First-principles data

Q: What does PBEsol give for Cr4MnFeB4 (space group #83)?
A: The density of electronic states g(E) within roughly 0.2 eV on either side of the Fermi level is 0.769 states/eV per atom, the spin polarization near E_F is 2.17 % and the largest on-site spin moment is 1.452 μ_B.